crystal, symmetry, case, functional, remark, E_surf [J m-2]
W3GeSi5, Fmm2, "(010) facet, 13.7 Å thick film", r2SCAN+SOC, doubtful: it includes the strain energy of another functional's geometry, 2.4